DFT results

SrAl4 [I4/mmm]
functional: r2SCAN+D4
electronic density of states near the Fermi level (within about 0.2 eV): 0.226 states/eV per atom

ordered Hf0.75Ti0.25Se2 [C2/m], two-dimensional (2D) nanosheet, thickness of 2 layers
functional: DFT-LDA
computed band-gap energy: 0.00 eV

rutile GeO2, (101) facet, film 7.3 angstroms in thickness
functional: DFT (r2SCAN)
electron affinity: 4.72 eV

ordered Hf0.25Zr0.25Ti0.5O2 [Pmm2], F(O) defect (site 4 of 8), 1 in every 16 substituted
functional: DFT (PBE)
ΔE_sub: 0.14 eV

HfNbSe4 [P2/m]
functional: LDA (VWN)
electronic density of states near the Fermi level (within about 0.2 eV): 0.434 states/eV per atom

CdI2-type VTe2, two-dimensional (2D) nanosheet, 1 ML
functional: r2SCAN+rVV10
remark: doubtful: it includes the strain energy of another functional's geometry
E_f: -0.35 eV atom⁻¹

CsAlBr4 [Pnma], (001) facet, film 5.1 angstroms in thickness
functional: DFT (PBE)
average nearest-neighbour interatomic distance: 2.581 angstrom
geometric slab thickness excluding atomic radii: 3.535 angstrom
separation of the closest pair of atoms: 2.322 angstrom

LiPdAgIn [F-43m]
functional: DFT (PBEsol)
frequency of the lowest Γ-point optical mode (negative values denote imaginary frequencies): 121.7 1/cm

NaLi3I4 [Pm-3m]
functional: DFT (PBEsol)
direction-averaged optical dielectric constant: 4.051
directionally averaged long-wavelength refractive index: 2.013
linear birefringence (e-ray index minus o-ray index): 0.000

Cu4Ag2GaSn [Amm2]
functional: DFT (PBEsol)
E_f: 0.00 eV atom⁻¹

NaLaCd4P4 [P2/m]
functional: DFT-LDA
remark: doubtful
conduction-band effective mass: 0.20 m₀

HfTiC2 [Pmmn], Mo substituting for Ti, 1 in 8
functional: PET-OMat-S (machine-learned potential)
ΔE_sub: 1.19 eV

Pd2PtCo3O6 [C2/m], (100) facet, film 4.9 angstroms in thickness
functional: DFT (PBEsol)
electronic density of states near the Fermi level (within about 0.2 eV): 1.083 states/eV per atom

KNa2AuO2 [Pnnm]
functional: PBE+D3
remark: doubtful: it includes the strain energy of another functional's geometry
E_f: -1.12 eV atom⁻¹

In3BiAlSb3 [R3m], Ge substituting for Al, 1 in 4
functional: DFT (PBE)
ΔE_sub: 0.75 eV

Ag2CuAl3 [P3m1], neutral H(i) defect, 24-site supercell
functional: DFT (PBEsol)
electronic density of states near the Fermi level (within about 0.4 eV): 0.292 states/eV per atom

Y2ScIn3AlGaN8 [Cm]
functional: DFT (PBE)
V/N: 12.5 Å³ per atom

FeB-type HfSi [Pnma], (100) surface, 17.1 Å film
functional: DFT (r2SCAN)
average nearest-neighbour interatomic distance: 2.557 angstrom
geometric slab thickness excluding atomic radii: 15.50 angstrom
separation of the closest pair of atoms: 2.420 angstrom

ordered In0.5Ga0.5As [Pm], neutral Ga(i) defect, 32-atom supercell, referenced to the pure elements
functional: DFT (PBEsol)
ΔEf: 1.49 eV

tetragonal ZrAl3, (100) facet, film 10.0 angstroms in thickness
functional: DFT (PBE)
remark: doubtful: it includes the strain energy of another functional's geometry
E_surf: 1.74 J m⁻²

CuAl [P4/mmm], (110) facet, film 10.3 angstroms in thickness
functional: DFT (r2SCAN)
electronic density of states near the Fermi level (within about 0.2 eV): 0.354 states/eV per atom

ordered Sc0.75In0.25N [P4/mmm], C(N) defect (next to 6 Sc), 1 in every 16 substituted
functional: DFT (PBE)
a: 3.233 angstrom
unit-cell edge length c: 9.201 angstrom
average distance from the dopant site to its 6 nearest neighbors: 2.292 angstrom
per-atom volume change ΔV/V0: 0.702 %

Fe2CoNi [P4/mmm], (110) facet, film 4.1 angstroms in thickness
functional: DFT-LDA
net magnetization: 2.01 μB/atom

CoFe, (100)-oriented film, ≈8 Å thick, Fe → Mn substitution at the outermost Fe sites
functional: DFT (PBE)
average nearest-neighbour interatomic distance: 2.408 angstrom
out-of-plane distance between the outermost atoms: 7.461 angstrom
distance from a substituted site to the nearest host atom in the film: 2.536 angstrom